## (111)-oriented CoSi2 with a bare surface ending in the atomic planes Si, Co, Si, surface Si atom (bonded to 3 Co and Si, and to Br and Ti of the adsorbate; level with the adsorbate-free surface's top heavy atom) beside reacted TiBr4 (split into Br3Ti (on Co and Si) and Br (on Co and Si)), coverage 0.91 × 10¹⁴ cm⁻²
r2SCAN+rVV10 results
remark: other products may be lower
smallest bonded Si–Co distance: 2.22 Å
d_max(Si–Co): 2.28 Å
r(Si-Si): 2.53 Å
Si(surface)-Br(adsorbate) bond distance: 2.41 Å
Si(surface)-Ti(adsorbate) bond distance: 2.77 Å